compound & theory & d$_{TS}$(ad–Pd), shortest, lowest-barrier hop [Å] & vertical distance above the clean surface's outermost atom at the saddle of the minimum-barrier hop [Å] & Bader charge at the saddle point of the lowest-barrier hop [e] & absolute value of the Hirshfeld-projected spin moment on the adatom, easiest-hop TS [μ_B] \\
\hline
single hydrogen atom on the (111) face of palladium & PBEsol & 1.70 & 1.01 & -0.03 & 0.00 \\